Ag2Te4O11 [P-1], N on O's site
functional: r²SCAN, against HSE06's band edges
depth of the donor charge transition level from the CBM: 2.46 eV
acceptor energy level E<sub>A</sub> measured from the top of the valence band: 1.32 eV
deepest defect level measured from the nearest band edge: 1.32 eV

cadmium hafnium oxide (CdHfO<sub>3</sub>) [No. 62], interstitial H
functional: r²SCAN, against HSE06's band edges
depth of the donor charge transition level from the CBM: 0.02 eV
acceptor energy level E<sub>A</sub> measured from the top of the valence band: 4.03 eV
deepest defect level measured from the nearest band edge: 0.02 eV
formation energy of H_i⁺ at the VBM relative to H<sub>2</sub> gas: -2.05 eV

calcium yttrium oxide (CaY<sub>2</sub>O<sub>4</sub>) [No. 227], interstitial H
functional: r²SCAN, against HSE06's band edges
depth of the donor charge transition level from the CBM: 1.87 eV
deepest defect level measured from the nearest band edge: 1.87 eV
acceptor energy level E<sub>A</sub> measured from the top of the valence band: 3.94 eV
formation energy of H_i⁺ at the VBM relative to H<sub>2</sub> gas: -1.76 eV

Na<sub>2</sub>Cu<sub>2</sub>MgZnTe<sub>4</sub> [No. 6], interstitial H
functional: r²SCAN, against HSE06's band edges
depth of the donor charge transition level from the CBM: 1.42 eV
acceptor energy level E<sub>A</sub> measured from the top of the valence band: 0.05 eV
deepest defect level measured from the nearest band edge: 0.05 eV
formation energy of interstitial H⁺ with the Fermi level at the valence band maximum: 1.66 eV

indium iodide (InI) [No. 225], interstitial H
functional: r²SCAN, against HSE06's band edges
depth of the donor charge transition level from the CBM: 1.20 eV
acceptor energy level E<sub>A</sub> measured from the top of the valence band: 0.53 eV
deepest defect level measured from the nearest band edge: 0.53 eV
formation energy of interstitial H⁺ with the Fermi level at the valence band maximum: 1.19 eV

GaAl5O9 [Cc], interstitial Cl
functional: r²SCAN, against HSE06's band edges
depth of the donor charge transition level from the CBM: 3.78 eV
deepest defect level measured from the nearest band edge: 3.41 eV

ZnSc2Se4 [Fd-3m], interstitial H
functional: r²SCAN+rVV10, against HSE06's band edges
depth of the donor charge transition level from the CBM: 0.03 eV
acceptor energy level E<sub>A</sub> measured from the top of the valence band: 0.95 eV
deepest defect level measured from the nearest band edge: 0.03 eV
formation energy of interstitial H⁺ with the Fermi level at the valence band maximum: 0.86 eV

copper beryllium gallium telluride (Cu<sub>3</sub>Be<sub>2</sub>Ga<sub>3</sub>Te<sub>8</sub>) [No. 81], interstitial H
functional: r²SCAN+rVV10, against HSE06's band edges
depth of the donor charge transition level from the CBM: 1.08 eV
acceptor energy level E<sub>A</sub> measured from the top of the valence band: 0.51 eV
deepest defect level measured from the nearest band edge: 0.51 eV
formation energy of interstitial H⁺ with the Fermi level at the valence band maximum: 1.48 eV

BaZn3S4 [P3121], P on S's site
functional: r²SCAN+rVV10, against HSE06's band edges
depth of the donor charge transition level from the CBM: 2.43 eV
acceptor energy level E<sub>A</sub> measured from the top of the valence band: 1.35 eV
deepest defect level measured from the nearest band edge: 1.35 eV
acceptor-related emission peak energy: 1.47 eV
classical capture barrier: 1.35 eV

zinc aluminum sulfide (Zn<sub>2</sub>Al<sub>2</sub>S<sub>5</sub>) [No. 4], S-site P
functional: r²SCAN, against HSE06's band edges
depth of the donor charge transition level from the CBM: 3.69 eV
acceptor energy level E<sub>A</sub> measured from the top of the valence band: 1.93 eV
deepest defect level measured from the nearest band edge: 1.93 eV
acceptor-related emission peak energy: 1.77 eV
classical capture barrier: 1.38 eV

InSe [C2/m], interstitial H
functional: r²SCAN+rVV10, against HSE06's band edges
depth of the donor charge transition level from the CBM: 0.16 eV
acceptor energy level E<sub>A</sub> measured from the top of the valence band: 1.23 eV
deepest defect level measured from the nearest band edge: 0.16 eV
formation energy of interstitial H⁺ with the Fermi level at the valence band maximum: 0.57 eV

lead zirconium titanium oxide (Pb<sub>4</sub>Zr<sub>3</sub>TiO<sub>12</sub>) [No. 107], interstitial H
functional: r²SCAN, against HSE06's band edges
depth of the donor charge transition level from the CBM: 0.30 eV
deepest defect level measured from the nearest band edge: 0.30 eV
formation energy of H_i⁺ at the VBM relative to H<sub>2</sub> gas: -1.67 eV

La2MgGeO6 [R-3], interstitial Ru
functional: r²SCAN, against HSE06's band edges
depth of the donor charge transition level from the CBM: 3.13 eV
deepest defect level measured from the nearest band edge: 2.87 eV

wurtzite AlAs [No. 186], interstitial H
functional: r²SCAN, against HSE06's band edges
depth of the donor charge transition level from the CBM: 1.48 eV
acceptor energy level E<sub>A</sub> measured from the top of the valence band: 0.92 eV
deepest defect level measured from the nearest band edge: 0.92 eV
formation energy of interstitial H⁺ with the Fermi level at the valence band maximum: 1.27 eV

LiCuGaAlS<sub>4</sub> [No. 82], S-site P
functional: r²SCAN+rVV10, against HSE06's band edges
depth of the donor charge transition level from the CBM: 3.46 eV
acceptor energy level E<sub>A</sub> measured from the top of the valence band: 1.35 eV
deepest defect level measured from the nearest band edge: 1.35 eV

ZnBeSi<sub>2</sub>N<sub>4</sub> [No. 82], Si-site B
functional: r²SCAN, against HSE06's band edges
depth of the donor charge transition level from the CBM: 3.90 eV
deepest defect level measured from the nearest band edge: 1.37 eV
E<sub>A</sub> − E<sub>V</sub> of the dopant: 1.37 eV

InGa4As5 [P21], interstitial H
functional: r²SCAN+rVV10, against HSE06's band edges
depth of the donor charge transition level from the CBM: 0.57 eV
acceptor energy level E<sub>A</sub> measured from the top of the valence band: 0.63 eV
deepest defect level measured from the nearest band edge: 0.57 eV
formation energy of interstitial H⁺ with the Fermi level at the valence band maximum: 1.51 eV

triclinic RbGaSi₂S₆ [P1], P_S
functional: r²SCAN, against HSE06's band edges
depth of the donor charge transition level from the CBM: 3.09 eV
acceptor energy level E<sub>A</sub> measured from the top of the valence band: 1.98 eV
deepest defect level measured from the nearest band edge: 1.98 eV
classical capture barrier: 1.71 eV

Bi2WO6 [Pca21], interstitial Cl
functional: r²SCAN, against HSE06's band edges
depth of the donor charge transition level from the CBM: 1.88 eV
acceptor energy level E<sub>A</sub> measured from the top of the valence band: 1.47 eV
deepest defect level measured from the nearest band edge: 1.47 eV

RaSi5PN9 [Pmn21], interstitial Cl
functional: r²SCAN, against HSE06's band edges
depth of the donor charge transition level from the CBM: 2.01 eV
deepest defect level measured from the nearest band edge: 2.01 eV
acceptor energy level E<sub>A</sub> measured from the top of the valence band: 2.70 eV

rubidium gallium oxide (RbGa<sub>3</sub>O<sub>5</sub>) [No. 57], interstitial H
functional: a hydrogen-like model (on r²SCAN's band mass)
remark: a hydrogen-like estimate
depth of the donor charge transition level from the CBM: 0.04 eV
deepest defect level measured from the nearest band edge: 0.04 eV

AlSbO<sub>4</sub> [No. 113], Al-site Si
functional: r²SCAN+rVV10, against HSE06's band edges
depth of the donor charge transition level from the CBM: 0.23 eV
deepest defect level measured from the nearest band edge: 0.23 eV

neodymium aluminum oxide (NdAlO<sub>3</sub>) [No. 74], interstitial K
functional: r²SCAN, against HSE06's band edges
remark: 4f levels left out
depth of the donor charge transition level from the CBM: 0.81 eV
deepest defect level measured from the nearest band edge: 0.81 eV

magnesium tin sulfide (MgSn<sub>2</sub>S<sub>3</sub>) [No. 62], Sn-site In
functional: r²SCAN+rVV10, against HSE06's band edges
depth of the donor charge transition level from the CBM: 1.28 eV
acceptor energy level E<sub>A</sub> measured from the top of the valence band: 0.69 eV
deepest defect level measured from the nearest band edge: 0.69 eV